{"compound": "wurtzite InAs", "system": "silicon-for-indium substitution (SiIn), 1/18 substitution", "method": "r2SCAN+SOC", "remark": "doubtful: it includes the strain energy of another functional's geometry", "substitutional energy [eV]": 1.35}
{"compound": "AgY2NaSe4", "space_group": "P2/m", "system": "cobalt-for-silver substitution (CoAg), 1/4 substitution", "method": "r²SCAN", "substitutional energy [eV]": 0.66}
{"compound": "Cu4PdNb", "space_group": "F-43m", "system": "manganese-for-niobium substitution (MnNb), 1/4 substitution", "method": "MACE-MPA-0 (machine-learned potential)", "substitutional energy [eV]": 0.48}
{"compound": "Cu2Ni3La", "space_group": "P6/mmm", "system": "manganese-for-copper substitution (MnCu), 1/12 substitution", "method": "HSE06", "remark": "doubtful", "substitutional energy [eV]": -0.31}
{"compound": "HfS3", "space_group": "P21/m", "system": "La substituting for Hf, 1 in 8", "method": "r2SCAN+D3(BJ)-ATM", "substitutional energy [eV]": 0.34}
{"compound": "VPt7Ge2", "space_group": "I4/mmm", "system": "Ti substituting for V, 1 in 5", "method": "r²SCAN", "substitutional energy [eV]": -1.67}
{"compound": "thortveitite-type In2Ge2O7", "space_group": "C2/m", "system": "nickel-for-indium substitution (NiIn), 1/6 substitution", "method": "PBEsol", "remark": "doubtful", "substitutional energy [eV]": 3.19}
{"compound": "MgSc2Ru4Al", "space_group": "P4/mmm", "system": "Sn substituting for Al, 1 in 4", "method": "PET-OMAD-S (machine-learned potential)", "substitutional energy [eV]": 0.26}
{"compound": "Pb6S5Se", "space_group": "P-3m1", "system": "iodine-for-sulfur substitution (IS) (site 2 of 3), 1/15 substitution", "method": "r2SCAN+rVV10", "substitutional energy [eV]": 0.79}
{"compound": "Bi3AsS6", "space_group": "Cmc21", "system": "Te substituting for S (next to 1 As and 3 Bi), 1 in 24", "method": "HSE06", "substitutional energy [eV]": 0.07}
{"compound": "Sc4GeCBi", "space_group": "P2_1/m", "system": "antimony-for-bismuth substitution (SbBi), 1/4 substitution", "method": "MACE-MPA-0 (machine-learned potential)", "substitutional energy [eV]": -0.65}
{"compound": "MgK2C2O6", "space_group": "R-3m", "system": "silver-for-magnesium substitution (AgMg), 1/4 substitution", "method": "PBEsol", "substitutional energy [eV]": 6.77}